Calculated properties

Calculations on full-Heusler Co<sub>2</sub>FeGe ((110)-plane biaxial strain: -2%) with DFT (r2SCAN) yield a maximum spin magnetic moment on a single atom of 3.090 Bohr magnetons, an E(ε) − E(0) of 12.72 meV per atom and a mean in-plane stress σ<sub>∥</sub> (positive = tensile) of -9.148 GPa.
With BEEF-vdW, we obtain for MnBa<sub>2</sub>N<sub>3</sub> (P-1, triclinic) a maximum spin magnetic moment on a single atom of 0.766 Bohr magnetons.
With hybrid DFT (HSE06), we obtain for TiIn<sub>2</sub>KCl<sub>6</sub> (R3, rhombohedral) a maximum spin magnetic moment on a single atom of 0.886 Bohr magnetons.
Calculations on Ni<sub>2</sub>FeS<sub>4</sub> (Fd-3m, cubic) (fixed FeCr<sub>2</sub>S<sub>4</sub> cell) with DFT (PBEsol) (remark: doubtful) yield a maximum spin magnetic moment on a single atom of 2.463 Bohr magnetons.
Calculations on Eu3Bi2 (R-3c) with TASK yield a maximum spin magnetic moment on a single atom of 6.617 Bohr magnetons.
With DFT (PBEsol), we obtain for AlVNb2O8 (Cm) (spins ferromagnetic) a maximum spin magnetic moment on a single atom of 1.656 Bohr magnetons.
Calculations on AgCr<sub>2</sub>Se<sub>4</sub> (Fd-3m, cubic) (moments aligned in the same direction) with BEEF-vdW yield a maximum spin magnetic moment on a single atom of 2.972 Bohr magnetons.
With hybrid DFT (HSE06), we obtain for MnHgSSe (Cm, monoclinic) a maximum spin magnetic moment on a single atom of 4.526 Bohr magnetons.